At the ωB97X-D3(BJ) level, the gas-phase oxidative-addition TS for Ir(CH2CHCH2)(CO)2 + CH3CH2I → Ir(CH2CHCH2)(C2H5)I(CO)2 (singlet path) shows a C-I distance (breaking bond) of 2.57 Å, a C-I Mayer bond order (breaking bond) of 0.63, a Ir-C distance (forming bond) of 2.71 Å, a Ir-C Mayer bond order (forming bond) of 0.29, a Ir-I distance (forming bond) of 2.78 Å and a Ir-I Mayer bond order (forming bond) of 0.43.
At the r²SCAN+rVV10 level, a loss peak (mostly the O-H stretch of weakly hydrogen-bonded OH bonded to Si) in the infrared difference spectrum (after less before, reacting groups only, field normal to the surface, 20 cm-1 line width) of the step O-H* + O-MoCl4* → (O)2MoCl3* + HCl (earlier: MoCl5 binds at O-H and loses Cl as HCl) on a-SiO2 surface at a coverage of 4.1 OH/nm² (1.5 nm² cell) (remark: such values missed their lab check in r2SCAN+rVV10; one small patch, and a learned potential made the glass; the product may have lower forms) shows a harmonic wavenumber of 3745 cm-1.
According to RPBE ΔSCF on r²SCAN+rVV10 geometries, a surface Si atom (bonded to 3 Co and 2 Si, and to I and Hf of the adsorbate; level with the adsorbate-free surface's top heavy atom; one of 2 alike) beside intact adsorbed HfI4 on uncovered (111) face of CoSi2 with a terminal silicon–cobalt–silicon trilayer (coverage 0.91 per nm²) (remark: its lab check passed, but had no case like this; at best metastable, as a reacted form is lower) has a core-level Si 2p3/2 binding energy (from the Fermi level, calibrated to one measured line) of 99.17 eV and a core-level Si 2p3/2 binding-energy shift (relative to the substrate's own line) of -0.32 eV.
According to HISS, Ta on Hf's site next to interstitial H in monoclinic HfO2 (P21/c) (net spin 1 μB at charge +1 and 0 μB at charge 0, in a metastable form at charge +1) (remark: one charge is never the lowest (negative U); a lower electronic state was found; such values missed their lab check) has a vertical photoionization energy (electron release from charge 0) of 5.45 eV.
According to rev-vdW-DF2, an ordered monolayer of the alcohol C10H5F17O (R-OH → RO* + ½ H2, R = 1H,1H,2H,2H-perfluorodecyl) on pristine Co(0001) (3.17 molecules per nm², 1 per cell) (remark: this kind of calculation missed its lab check; such tilts were far too large) has a tilt of the tails from the surface normal of 44 degrees.
According to optB88-vdW//rev-vdW-DF2, the surface reaction C2H5* + O* ⟶ C2H4* + OH* on the Rh(100) slab (remark: not checked against measurements) has a reaction energy (each species adsorbed separately) of -0.47 eV.
At the PBEsol on r²SCAN geometries level, one impact of a neutral 5 eV O atom on clean TiN(100) surface (incident along the normal, aimed at a point 0.1 Å from the highest Ti atom, on a line that passes 0.10 Å from Ti 0.2 Å below the top and 0.10 Å from N 2.2 Å below the top, slab at 0 K, at the moment of the greatest force on the projectile) (remark: not checked against measurements; one trajectory, not a mean) shows a potential energy (relative to the slab at rest and the projectile far away) of 4.03 eV.
At the r²SCAN+rVV10 level, Ga on Bi's site in rhombohedral Bi2Se3 (R-3m) shows a distance from the Ga atom to its nearest neighbour, Se (charge 0) of 2.45 Å and a displacement of the Ga atom from the lattice site (charge 0) of 0.55 Å.
At the HSE06 level, V_N+O near the SiO2-on-Si3N4 interface (1.8 Å into the amorphous Si3N4 from interface 1) (remark: one site in one model; a metastable level; this method missed its lab check) shows a transition level above valence band of amorphous Si3N4 (+1/0) of 2.58 eV and a transition level above valence band of amorphous Si3N4 (0/-1) of 2.36 eV.
According to PBEsol on HSE06 geometries, silicon-site rhenium in zinc blende Si0.5Ge0.5 (F-43m) (an ordered alloy, charge +1, spin 1, about Td symmetry, nucleus: Si with 4 Ge at 2.40 to 2.41 Å, 3.96 Å from the atom with the most spin, mean of 12 alike) (remark: another electronic state than HSE06's; not a gapped ground state in this method) has a net spin on the atom (in its Voronoi cell) of 0.015 electrons.
At the r²SCAN+rVV10 level, the band of the Si-H stretch of SiH bonded to Ge and two Si (one mode per cell) at the reacting site after the step SiH2* → SiH* + H* (bridging neighbouring atoms of two dimers in one row (Ge and Ge)) on otherwise clean Si(001)-2×1 (2.4 nm² cell) (remark: the product may have lower forms) shows a mean length of the stretching bonds of 1.492 Å and a Cartesian force constant between the bond's two atoms (along the bond) of 16.2 eV/Å².
According to rev-vdW-DF2, TiF4(ads) → TiF3(ads) + F(ads) on TiSi2(111) (C54 phase, Si termination, Cl precoverage 10.3 nm⁻²) (1.36 nm² cell) (remark: this method missed its lab check on clean surfaces' barriers; the surface itself rearranges; the layer rearranges into a lower form than its reference; counts from the reactant's rearranged layer; the top may be too high, as its layer is in a higher form than the reactant's; may include a further rebuilding of the surface; a lower path, on which other bonds change too, may exist; only an estimate, as no saddle converged) has an activation barrier from the adsorbed reactant of 2.48 eV.